Simulation summary

Within PBEsol + non-self-consistent spin-orbit coupling on rescaled r2SCAN geometries, a free-standing (0001) nanofilm (thickness 2.94 nm) of tantalum heminitride (Ta2N) (P-3m1) (18 atomic planes, both surfaces ending in Ta 1.26 Å above the adjacent N plane as cut) is found to have a DOS at EF of 0.465 states/(eV atom).